When ordered In0.8Al0.2P (R3m) is calculated with GFN1-xTB (tight binding), the volume is 25.4 Å³ per atom. When Rh1 Ru1 (P2/m) (+0.75% biaxial strain in the (010) plane) is calculated with rev-vdW-DF2, the density of states at the Fermi level is 1.120 states/eV per atom. When ordered Si0.5Sn0.5 (P-6m2) is calculated with GFN1-xTB (tight binding), the volume is 27.4 Å³ per atom. When a sheet of SnZnS2 is calculated with PBEsol, the calculated band gap is 1.55 eV. When tetragonal BaO2 (I4/mmm) (+5.4% shear strain between [001] and [100]) is calculated with PBEsol+D3(BJ), the mean electron mass is 0.56 electron masses. When galena (PbS) (Fm-3m) is calculated with LDA, the bulk modulus is 67 GPa. As measured, it has a bulk modulus of 59.3 GPa (galena). We ran GW (G₀W₀@LDA) on InAlSb2 (P-4m2) and found that its calculated smallest direct gap is 0.872 eV. When ordered GeS0.5Se0.5Te (C2/m) is calculated with SevenNet-0 (machine-learned potential) (remark: doubtful: it relaxed to a cell whose proportions differ from the given one's by over 8%; without LO-TO splitting), the top optical phonon is 243 cm⁻¹. We ran r2SCAN on Ti2SiGe3 (C2) (+0.5% uniaxial strain along [001]) and found that its longest distance from Ge to its first shell of neighbours is 2.877 Å and its mean transverse strain is -0.116 %. When Mo3 W4 (Fmmm) is calculated with EAM (force field), the volume is 15.8 Å³ per atom. When an isolated sheet of gallium(II) selenide is calculated with r2SCAN+rVV10, the mean electron mass is 0.17 electron masses. We ran LDA on Pb4 S3 Sn1 Te2 (I4mm) (+3% biaxial strain in the (001) plane) and found that its energy relative to the unstrained cell is 19.57 meV/atom and its mean in-plane stress, positive in tension is 3.568 GPa. We ran PBEsol on lithium tantalate (R-3c) (remark: doubtful) and found that its lattice constant c is 13.63 Å. As measured, it has a = 5.22, c = 13.763 Å (trigonal). We ran PET-OMat-S (machine-learned potential) on Co2 Ni1 Si6 (Cmcm) and found that its energy of formation is -0.44 eV per atom. We ran LDA on cuprite-type Ag2O (Pn-3m) and found that its lattice constant a is 4.639 Å, its density is 7.707 g/cm³ and its mean distance to the nearest neighbour is 2.009 Å. In experiments on it, a = 4.73 Å (cuprite type) and the density is 7.143 g/cm³. We ran SevenNet-0 (machine-learned potential) on InGaPSb (Pm) (-1.5% biaxial strain in the (001) plane) and found that its volume is 27.7 Å³ per atom.